Simulation summary

SnReSe4 (P2/m) by PBE → magnetization M 0.17 μB per atom
Na2Ti2Sb2O (I4/mmm), +3.6% biaxial strain in the (110) plane by LDA → magnetization M 0.00 μB per atom
MnHg2Ga2 (#69), with the lattice vectors of MnHg2Sn2 by vdW-DF-C09 → magnetization M 0.27 μB per atom
MgMn3O7 (#148) by r2SCAN → magnetization M 0.82 μB per atom
Pb2FeNbO6 (P4/mmm), on the lattice of Ba2FeNbO6 by PBEsol → magnetization M 0.42 μB per atom
CoAu2In3 (P3m1) by PW91 → magnetization M 0.24 μB per atom
MnFeP2 (#26) by PBEsol → magnetization M 0.24 μB per atom
chromium heminitride (#162), with the lattice vectors of Ta2N by PBE → magnetization M 0.54 μB per atom
Pb2TiTaO6 (#123), uniaxially strained by +1% along [100] by TPSS (remark: doubtful) → magnetization M 0.07 μB per atom
VSn2S6 (P-3m1), -1% uniaxial strain along [11-20] by LDA → magnetization M 0.11 μB per atom
Ni2PtPd (#123) by PBE → magnetization M 0.55 μB per atom
L12 MnZn3 by LDA (remark: not the ground state) → magnetization M 0.42 μB per atom